## α-Fe2O3
HSE results
largest spin moment on one atom: 4.264 μB
measured: ordered moment 5 μB (α, corundum, for Fe)

## 1T-Gd2CCl2 in P-3m1
r2SCAN+SOC results
largest spin moment on one atom: 6.751 μB
largest orbital moment on one atom, in size: 0.006 μB